Calculated properties

Task: estimate the r2SCAN meta-GGA result for an O atom (bonded to 2 In and 1 Ga; 3.94 Å from the defect) at interstitial H (charge -1; as H on metal; nearest metals Zn at 1.7 Å, Ga at 1.7 Å, Zn at 2.8 Å, Zn at 2.9 Å and Ga at 3.1 Å) in a-In–Ga–Zn–O with cation ratio In:Ga:Zn = 5:1:3 (remark: such values missed their lab check; a learned potential made the glass; usually not the lowest form at this charge; includes a lasting rearrangement of the glass).
Answer: quadrupole coupling C_Q of ¹⁷O 5.87 MHz and field-gradient asymmetry η 0.43

Task: estimate the r2SCAN+rVV10 result for w-GaN:Sc with Sc at 41.7% of cation sites ((0001)-oriented film at 0% epitaxial strain, biaxial, one Ga28Sc20N48 special quasirandom structure, uniform switching through the hexagonal layered (h-BN-type) phase) (remark: this method missed its lab check; real films switch at far lower fields).
Answer: intrinsic coercive field from the path's steepest slope (forward) 21.1 MV/cm and intrinsic coercive field from the path's steepest slope (backward) 21.1 MV/cm

Task: estimate the r2SCAN+rVV10//rev-vdW-DF2 result for the reaction SiClF3(a) → SiClF2(a) + F(a) on δ-Ni2Si(100), Ni termination, b < a < c axis convention (remark: the same calculation in rev-vdW-DF2 missed its lab check; DFT didn't follow the whole path).
Answer: activation barrier from the adsorbed reactant 0.89 eV and energy of the transition state relative to the gas-phase reactant 0.23 eV

Q: What does r2SCAN+rVV10 give for polar orthorhombic (Pca21) HfO2 with Mg on 3.12% of the cation sites and compensating vacancies on 1.56% of the O sites ((111) layer under equibiaxial strain of +2%, one Hf31MgO63 special quasi-random cell, domain-wall-free switching through Pbcm with oxygen displaced across the cation layers)?
A: The volume per cation site (at the transition state) is 33.35 Å³ and the computed band gap (at the transition state) is 4.05 eV.

Task: estimate the PBEsol ΔSCF on r2SCAN+rVV10 geometries result for a C atom (bonded to 2 H, C and Ga; C-C 1.53 Å, C-Ga 2.00 Å; one of 2 alike) of intact adsorbed GaEt3 on p(2×2) asymmetric-dimer reconstruction of clean Si(100) (0.85 nm⁻² coverage) (remark: not checked against measurements; at best metastable, as a reacted form is lower).
Answer: core-level C 1s binding-energy shift (relative to C bonded to 2 H, C and Ga in gaseous GaEt3) -1.44 eV

Q: What does LAK on r2SCAN geometries give for an O atom (bonded to 2 In, 1 Ga and 1 Zn; 3.64 Å from the defect) at interstitial H (charge -1; as a hydroxyl; nearest metals Zn at 2.5 Å, Zn at 2.6 Å, In at 2.6 Å, In at 2.8 Å and Ga at 2.9 Å) in am-InGaZnO4 (remark: such values missed their lab check; a learned potential made the glass; metals trap two of the electrons, and in HSE06 such forms are almost never as stable as charge +1; includes a lasting rearrangement of the glass)?
A: The quadrupole coupling C_Q of ¹⁷O is -2.95 MHz.

Task: estimate the HSE06-D3(BJ)//r2SCAN+rVV10 result for the ligand transfer F* + HI → I* + HF, which hands I to a top Hf atom (originally bonded to 5 F and 3 O) on fluorinated monoclinic HfO2(-111), with 18.3 F per nm² (1.31 nm² cell) (remark: not checked against measurements; the starting site has a lower form; the surface is metastable, as it has a lower form).
Answer: adsorption energy before reaction (negative if bound) -0.46 eV, reaction energy (from the separated reactants to the separated products) 0.38 eV, reaction energy (from the separated reactants to the adsorbed products, before desorption) 0.07 eV and desorption energy of the gaseous product 0.31 eV

Q: What does r2SCAN+rVV10 give for monoclinic P21/c ZrO2 co-doped with Gd (6.25%) and Ta (6.25%) on the cation sublattice (zero external stress, random alloy modelled by one Zr28Gd2Ta2O64 SQS)?
A: The effective coordination number of Gd is 6.8, the mean bond length of Gd is 2.282 Å, the effective coordination number of Zr is 6.7, the mean bond length of Zr is 2.143 Å, the effective coordination number of Ta is 6.6 and the mean bond length of Ta is 2.046 Å.

Task: estimate the rev-vdW-DF2 result for the dissociation step *CH3NH → *CH3 + *NH on the (10-15) facet of Ru (remark: not checked against measurements).
Answer: reaction energy (each species adsorbed separately) -0.45 eV

Task: estimate the B2GP-PLYP-D3(BJ)//ωB97X-D3(BJ) result for the gas-phase dissociative electron attachment e⁻ + SnMe3(OH) → SnMe3⁻ + OH (remark: not checked against measurements).
Answer: thermochemical threshold energy at 0 K 2.51 eV

Task: estimate the ωB97M-V/C-PCM//B3LYP-D4 result for the splitting of the Ge-Ge bond by HF under aqueous conditions in the GeHF2-GeH3 cluster representing germanium (with 3 extra explicit water molecules and 1 M etchant, via an associative route) (remark: this method missed its lab check).
Answer: Gibbs energy of the reactant complex relative to the separated reactants (25 °C) 37.2 kJ/mol, Gibbs energy of the first intermediate relative to the separated reactants (adduct, 25 °C) 30.2 kJ/mol, Gibbs energy of the second intermediate relative to the separated reactants (with the bond broken and a new group on the center, 25 °C) 168.4 kJ/mol and Gibbs energy of the product complex relative to the separated reactants (25 °C) 28.9 kJ/mol

Task: estimate the harmonic transition-state theory on RPBE//rev-vdW-DF2 result for the elementary step H2O* + I* → HI* + OH* on Rh(111).
Answer: log10 of the forward rate constant in s⁻¹ (200 °C, per site at unit coverages) -9.2, log10 of the forward rate constant in s⁻¹ (300 °C, per site at unit coverages) -5.6, log10 of the forward rate constant in s⁻¹ (400 °C, per site at unit coverages) -3.1 and log10 of the backward rate constant in s⁻¹ (300 °C, per site at unit coverages) 11.5

Task: estimate the HISS result for an As dangling bond (backed by one Al, one Ga and one In) near the interface of Al2O3 on As-terminated In0.5Ga0.5As(001) (1.1 Å into the In0.5Ga0.5As from interface 1, the upper As-terminated (001) face of In0.5Ga0.5As against Al2O3, total charge 0, reaction: among the atoms of As• + HF, a step that breaks F-H and forms As-H) (remark: one path at one site in one model; not checked against measurements).
Answer: energy of the initial state relative to the neutral dangling bond alone and HF in the gas 0.17 eV, energy of the final state relative to the neutral dangling bond alone and HF in the gas -0.64 eV and reaction energy from separated reactants to separated products 0.96 eV

Q: What does r2SCAN+rVV10 give for Al-doped tetragonal (P42/nmc) ZrO2 with Al on 6.25% of cation sites and compensating vacancies on 1.56% of O sites (-2% biaxial strain relative to the polar phase's (001) plane, lowest-energy orientation for this phase, one Zr30Al2O63 SQS cell)?
A: The volume per cation site is 32.52 Å³ and the mean in-plane stress (positive if tensile) is -7.5 GPa.

Task: estimate the LAK on r2SCAN geometries result for a Zn atom (bonded to 3 O; to 4 O without the defect; 1.63 Å from the defect) at an O vacancy holding one H (charge -1; as H on metal; the missing O was bonded to 4 Zn; nearest metals Zn at 1.6 Å, Zn at 1.8 Å, Zn at 1.9 Å, Zn at 2.1 Å and Zn at 2.9 Å) in amorphous Ga-Zn mixed oxide with a molar Ga-to-Zn ratio of 1:2 (remark: such values missed their lab check; a learned potential made the glass; it may ionize in a larger cell; metals trap two of the electrons, and in HSE06 such forms are almost never as stable as charge +1).
Answer: quadrupole coupling C_Q of ⁶⁷Zn -14.1 MHz

Task: estimate the rev-vdW-DF2 result for CH3CCHC* → CH3C* + CHC* on Ni/Si-terminated NiSi(111) (remark: this method missed its lab check).
Answer: activation barrier from the adsorbed reactant 2.01 eV

Q: What does PBEsol on r2SCAN geometries give for dissolved Pd in titanium trialuminide [No. 139] (chemical potentials bounded by the elemental phases or spontaneous vacancy formation, competing compounds not considered) (remark: the same calculation in r2SCAN missed its lab check; this route is in doubt)?
A: The equilibrium activation energy of diffusion by Al vacancies, from its most stable site (Ti-rich) is 3.01 eV and the equilibrium activation energy of diffusion by Al vacancies, from its most stable site (Al-rich) is 4.61 eV.

Task: estimate the HSE06 ΔSCF on r2SCAN+rVV10 geometries result for a Ga atom (in a molecule with no bond to the surface; bonded to 3 C) of intact adsorbed GaEt3 on amorphous SiO2 with 4.1 OH groups/nm² (0.69 nm⁻² coverage) (remark: not checked against measurements; one small patch, and a learned potential made the glass; the surface is metastable, as it has a lower form).
Answer: core-level Ga 2p3/2 binding-energy shift (relative to Ga bonded to 3 C in gaseous GaEt3) -1.45 eV

Task: estimate the B2GP-PLYP-D3(BJ)//ωB97X-D3(BJ) result for the gas-phase dissociative ionization e⁻ + CoCp(N2) → Co(N2)⁺ + Cp + 2 e⁻ (remark: not checked against measurements).
Answer: thermochemical threshold energy at 0 K 10.51 eV

Task: estimate the scalar-relativistic r2SCAN result for the isolated neutral Al–Ru diatomic system (lowest electronic state found, classical scattering, repulsive part of the potential, Ru projectile on a stationary Al target, lab-frame energy) (remark: not checked against measurements).
Answer: nuclear stopping cross section (at 475 eV) 566 eV Å², nuclear stopping cross section (at 1424 eV) 1030 eV Å², nuclear stopping cross section (at 4746 eV) 1690 eV Å² and nuclear stopping cross section (at 14238 eV) 2430 eV Å²

Task: estimate the r2SCAN+rVV10 result for a free-standing Hf0.5Zr0.5O2 slab (parent phase: polar orthorhombic Pca21, orientation: (001), cation layers: 6) (polar along c, alternating Hf/Zr cation planes, 26 Å² surface cell with 1 HF added per face, faces named after the polarization direction as cut) (remark: not checked against measurements; the film left that phase as it relaxed, and what it became depends on the search).
Answer: spacing between cation layers 1 and 2 (counted from the polarization's positive face) 2.310 Å, spacing between cation layers 2 and 3 (counted from the polarization's positive face) 2.834 Å, spacing between cation layers 3 and 4 (counted from the polarization's positive face) 2.304 Å, spacing between cation layers 4 and 5 (counted from the polarization's positive face) 2.834 Å and spacing between cation layers 5 and 6 (counted from the polarization's positive face) 2.310 Å

Task: estimate the r2SCAN+rVV10 result for ZB Al0.67Sc0.33N containing germanium dopants on 6.25% of cation sites and compensating cation vacancies at a site fraction of 2.08% (zero external stress, random alloy modelled by one Al28Sc16Ge3N48 SQS).
Answer: effective coordination number of Al 4.0, mean bond length of Al 1.908 Å, effective coordination number of Sc 3.9, mean bond length of Sc 2.072 Å, effective coordination number of Ge 3.9 and mean bond length of Ge 1.875 Å

Q: What does HISS give for an O vacancy near the interface in HfO2/SiO2/Si(110) (0.6 Å into the amorphous SiO2 from interface 2, the first interface of SiO2 with HfO2, at a site bonded to 2 Hf + 1 Si) (remark: one site in one model; a metastable level in HSE06; not converged with the cell's size; the same calculation in HSE06 missed its lab check)?
A: The transition level above valence band of Si (+1/0) is 0.84 eV.

Task: estimate the transition-state theory on r2SCAN+rVV10 result for the reaction Si-H* + HfCl4 → Si-Cl* + HfHCl3 on H/Si0.5Ge0.5(100)-(2×1) (two H per dimer, one on each atom) (A = 1.22 nm², P = 10 Pa) (remark: this method missed its lab check on sticking probabilities; one random arrangement of the alloy).
Answer: log10 of the net rate per site in s⁻¹, ignoring competing reactions (150 °C) -9.1, log10 of the net rate per site in s⁻¹, ignoring competing reactions (250 °C) -7.2, log10 of the net rate per site in s⁻¹, ignoring competing reactions (350 °C) -6.1 and log10 of the net rate per site in s⁻¹, ignoring competing reactions (450 °C) -5.3